DFT results

HSE06 predicts that Mn substituting for Sc (MnSc) in scandium tellurate (#136) has a (+/0) level relative to the valence band maximum of 1.24 eV, a (+/0) level's depth below the conduction band minimum of 3.11 eV, a (0/-) level relative to the valence band maximum of 2.20 eV, a (0/-) level's depth below the conduction band minimum of 2.15 eV, a (-/4-) level relative to the valence band maximum of 3.85 eV and a (-/4-) level's depth below the conduction band minimum of 0.50 eV.

r2SCAN+rVV10 predicts that a neutral Cd vacancy defect (VCd) in wurtzite cadmium selenide (#186) (Cd-rich) has an E_f (unrelaxed) of 4.13 eV and a change in net magnetisation of 0.0 μB.

r2SCAN gives the (110) surface of CaNbO4 (P-1) (ending in O over O and CaNb) a surface energy per unit area of 0.64 J/m².

r2SCAN gives a dilute Nb solute in Ni2HfSb (#194) (remark: it replaces Hf) a dissolution enthalpy under solute-saturated conditions of 0.16 eV and a ΔV on adding the solute of -2.7 Å³ per solute atom.

r2SCAN gives a (001)-oriented surface of ScPd2Zn2 (#12) (top layer Zn, then Pd) an E_vac − E_F of 4.67 eV.

r2SCAN with HSE06 band edges gives Si vacancy in Li4Ca2MgSi2N6 (C2/m) (in the growth that favours it most) a defect formation enthalpy with the Fermi energy at midgap of 3.77 eV.

HSE06 predicts that C on As's site next to Ga on As's site in zinc-blende GaAs (F-43m) has a spin magnetic moment in the 0 charge state of 1 μB, a spin magnetic moment in the -1 charge state of 0 μB, a spin magnetic moment in the -2 charge state of 1 μB and a spin magnetic moment in the -3 charge state of 0 μB.

r2SCAN+rVV10 predicts that BaMg2Sb2 (#164) has a computed electronic band gap of 1.16 eV.

r2SCAN with HSE06 band edges gives interstitial O (O_{i}) in pyrochlore scandium disilicate (in the growth that favours it most) (remark: further charges may be stable) a defect formation energy at the valence band maximum (q = 0) of 4.24 eV, a defect formation energy at the valence band maximum (q = -1) of 7.24 eV and a defect formation energy at the valence band maximum (q = -2) of 10.32 eV.

r2SCAN gives a (101)-oriented surface of t-triiron boride (#82) (top layer half a layer of Fe, then FeB) an E_vac − E_F of 4.39 eV.

r2SCAN with HSE06 band edges gives Ba substituting for Si (BaSi) in 4H-silicon carbide (#186) (site 2a at 0 0 0, in the growth that favours it most) a defect formation energy at the valence band maximum (q = +2) of 7.57 eV, a defect formation energy at the valence band maximum (q = +1) of 8.34 eV, a defect formation energy at the valence band maximum (q = 0) of 9.55 eV, a defect formation energy at the valence band maximum (q = -1) of 11.20 eV and a defect formation energy at the valence band maximum (q = -2) of 13.25 eV.

r2SCAN with HSE06 band edges predicts that Mg substituting for In (MgIn) in In2SnO5 (#63) has a (0/-) level relative to the valence band maximum of 1.30 eV and a (0/-) level's depth below the conduction band minimum of 1.62 eV.

r2SCAN with HSE06 band edges predicts that Y on Ba's site in BaPt2S3 (P41212) (in the growth that favours it most) has a defect formation energy at the valence band maximum (q = +1) of 0.95 eV and a defect formation energy at the valence band maximum (q = 0) of 2.97 eV.

r2SCAN gives interstitial Cr (Cr_{i}) diffusion in α-quartz silica (+2 charge state, unpaired electrons: 4) a migration energy along [0 0 1] of 0.45 eV and an upper bound on the 3D migration barrier of 1.40 eV.

r2SCAN predicts that the (011) surface of SrLaZn10 (Pmmm) (ending in half a plane of Zn over 4 Zn and, on the other side, ending in half a plane of Zn over SrLaZn2) has a mean surface energy γ of 1.10 J/m² and a mean direction-averaged surface stress (tensile positive) of 0.5 N/m.

r2SCAN predicts that the (001) surface of Au4In (C2/m) (ending in half a plane of In over Au) has an E_vac − E_F of 4.60 eV.